Simulation summary

Compound	Space group	System	Method	Remark	Result
V2CuO6	P-1	-	hybrid DFT (HSE06)	-	net magnetic moment 0.11 μB/atom
C5H4N2O3S2	P-1	at 1.5 GPa	r2SCAN-L	-	calculated smallest direct gap 2.304 eV
V2KS2O	P4/mmm	+1.6% biaxial strain in (001), no Poisson relaxation	PET-OMat-S (machine-learned potential)	-	energy relative to the unstrained cell 6.618 meV/atom; mean in-plane stress, positive in tension 3.362 GPa
CaBa3Si2O9	P-3m1	-	BEEF-vdW	doubtful: it includes the strain energy of another functional's geometry	formation energy -2.59 eV/atom
Ru3Nb	I4/mmm	uniaxial strain ∥ [001]: -1.2%	MS1	-	volume 14.4 Å³/atom
Cu4Lu3YC4	Cmmm	-	hybrid DFT (HSE06)	doubtful: it includes the strain energy of another functional's geometry	energy relative to the I-42m order 0.877 meV/atom
C14H6Br2O2	P-1	-	HSE06+D3(BJ)	doubtful	mean electron effective mass 2.87 m_e
PtRuIr2Ca4N4	Fmmm	-	DFT (r2SCAN)	-	formation energy -0.77 eV/atom
C3H3N7O3	P-1	-	r2SCAN+D3(BJ)	-	hole mass (harmonic mean over directions) 3.968 m_e
Sr2SH2	P-3m1	+6.75% shear deformation between [1-100] and [0001]	sX-LDA	-	calculated band gap 2.18 eV
Al5Cu6W	Cmmm	-	WC	-	density of states within about 0.4 eV of the Fermi level 0.389 states/eV per atom
GaZn2AgS4	C2	-	N12-SX	doubtful: it includes the strain energy of another functional's geometry	energy relative to the I-42m order 11.94 meV/atom
Mn2NiCo	P-6m2	-	MACE-MPA-0 (machine-learned potential)	-	volume 10.7 Å³/atom
Cs2HAuBr6	I4/mmm	-	DFT (r2SCAN)	-	volume 33.6 Å³/atom
GaNiF5	Immm	-	PBEsol+U	-	net magnetic moment 0.29 μB/atom
TiSi	Cmmm	+0.5% uniaxial strain along [001]	DFT (r2SCAN)	without LO-TO splitting	highest zone-center phonon frequency 362 cm-1
ZrTa5B6	C2/m	-2% biaxial strain in the (001) plane	DFT (r2SCAN)	-	longest distance from Ta to its first shell of neighbours 2.350 Å; strain normal to the (001) plane 1.312 %
chalcopyrite MgSiAs2	I-42d	-4.5% biaxial strain in (100), no Poisson relaxation	HLE17	-	onset of strong absorption (10 per μm) 2.900 eV; reflectance at 589 nm 27.07 %; refractive index at 589 nm 3.169; extinction coefficient at 589 nm 0.001; refractive index at 193 nm 1.839; extinction coefficient at 193 nm 2.349
Ag2CuSn9	C2/m	on the lattice of Ag2CuIn9	WC	-	density of states within about 0.4 eV of the Fermi level 0.417 states/eV per atom
In3S4	P-43m	-	OFR2	-	density of states within about 0.2 eV of the Fermi level 0.336 states/eV per atom; energy relative to the Fd-3m structure 72.31 meV/atom
Zn2Hg2MgTe5	R3m	R3m configuration, 29% heteroatomic pairs	PET-OMat-S (machine-learned potential)	-	energy relative to the R3m order with 43% unlike pairs -0.085 meV/atom
Ti2Co4GeAl	P4/mmm	-	DFT (PBEsol)	-	density of states within about 0.2 eV of the Fermi level 0.683 states/eV per atom; spin polarisation near the Fermi level 21.67 %; largest spin moment on one atom 0.547 μB
Pt3SnS8	P-3m1	-	r2SCAN+D3(BJ)	-	formation energy -0.52 eV/atom
VSTe	P2/m	-	hybrid DFT (HSE06)	-	net magnetic moment 0.34 μB/atom